Simulation summary

compound	space group	case	functional	result
trigonal ZrMo4Se10 (zirconium molybdenum selenide)	P-3m1, no. 164	-	r²SCAN+rVV10	V/N 21.3 Å3/atom
TiMo2S4Te2	P3m1	-	rev-vdW-DF2	density of states within about 0.2 eV of the Fermi energy 0.384 states/eV per atom
monoclinic MgS3Si	C2/c, no. 15	-	GGA-PBEsol	enthalpy of formation -0.95 eV per atom
tetragonal Hf2MoGe2 (hafnium molybdenum germanide)	P4/mbm, no. 127	-	LDA	V/N 16.7 Å3/atom
HfTi3CrC5	R3m	-0.75% biaxial strain in the (0001) plane	GGA-PBEsol	density of states within about 0.2 eV of the Fermi energy 0.282 states/eV per atom; energy difference ΔE with respect to the unstrained lattice 2.055 meV/atom; mean in-plane stress σ∥ (positive = tensile) -4.211 GPa
AlBNP	C2/m	at 10 GPa	rev-vdW-DF2	V/N 11.9 Å3/atom
monoclinic C6H4BBrO2	C2/c, no. 15	-0.75% biaxial strain in the (001) plane	TASK	electron effective mass m* 2.47 m_e
Mg2CdZnS4	P3m1	-1.2% biaxial strain in the (0001) plane	GGA-PBEsol	V/N 21.9 Å3/atom
tetragonal CsLiOsO4 (cesium lithium osmium oxide)	I-4, no. 82	-	GGA-PBEsol	C44 4.40 GPa; isotropic Poisson ratio (VRH) 0.318; polycrystalline longitudinal elastic wave velocity vl 2.414 km s⁻¹; S-wave velocity of the polycrystalline material 1.248 km s⁻¹; ΘD (elastic) 150.7 K
RbLiGeF6	P312	+3% biaxial strain in the (11-20) plane, other dimensions held	r²SCAN	computed electronic band gap 7.03 eV
cubic Co2AlGe (cobalt aluminum germanide)	Fm-3m, no. 225	-	LDA	density of states within about 0.2 eV of the Fermi energy 0.577 states/eV per atom; average Fermi velocity 3.563 10⁵ m/s; spin polarization near EF 7.36 %; maximum local spin moment 0.530 μB
monoclinic intermetallic WTa2Al8	C2/m, no. 12	-2% uniaxial strain along [001]	PET-MAD-S 1.6 (machine-learned potential)	energy difference ΔE with respect to the unstrained lattice 3.575 meV/atom; longitudinal stress in uniaxial tension (+) or compression (−) -3.868 GPa
orthorhombic intermetallic Nb3VCr2Co2	Cmcm, no. 63	-	HSE	density of states within about 0.4 eV of the Fermi energy 0.504 states/eV per atom
rhombohedral intermetallic Mg4PdAg2	R-3m, no. 166	-	PET-OMat-S (machine-learned potential)	G_VRH 23.24 GPa; VRH-averaged elastic modulus E 61.34 GPa; C11 89.83 GPa; C12 47.60 GPa; C13 37.01 GPa; C33 88.10 GPa
triclinic C3H5N9	P-1, no. 2	+1.5% biaxial strain in the (001) plane	HSE06+D3	distance from N to its farthest first-shell neighbor 1.439 Å; perpendicular strain ε⊥ along the (001) normal -1.303 %
rhombohedral ScTi2NiO6 (scandium titanium nickel oxide)	R3, no. 146	-	PBEsol+SOC	magnetization M 0.10 μB/atom